First-principles data

According to SCAN+rVV10, the (11-20) surface of Ag5Al (P-3m1) (8.7 Å film) (remark: doubtful: it includes the strain energy of another functional's geometry) has a γ_surf of 1.32 J/m².
According to GGA-PBEsol, the (100) surface plane of CdZn2SSe2 (No. 119) (thickness t = 6.0 Å) has a γ_surf of 0.43 J/m².
At the GGA-PBEsol level, the (001) surface plane of Bi5Se8 (No. 216) (thickness t = 6.0 Å) shows a γ_surf of 0.17 J/m².
According to PET-OMat-S (machine-learned potential), the (001) surface plane of Au6CuIn2 (No. 136) (thickness t = 8.0 Å) has a γ_surf of 0.83 J/m².
At the HSE level, the (110) surface plane of LiTlSe2 (No. 122) (thickness t = 8.4 Å) shows a γ_surf of 0.31 J/m².
According to PET-OMAD-S (machine-learned potential), the (10-10) surface plane of Y3Sb2S (No. 164) (thickness t = 3.6 Å) has a γ_surf of 1.33 J/m².
At the HSE level, the (110) surface of SrCaAg (C2/m) (16.1 Å film) (remark: doubtful: it includes the strain energy of another functional's geometry) shows a γ_surf of 0.56 J/m².
According to MACE-MPA-0 (machine-learned potential), the (100) surface plane of Na2TlNbO4 (No. 121) (thickness t = 8.8 Å) has a γ_surf of 0.52 J/m².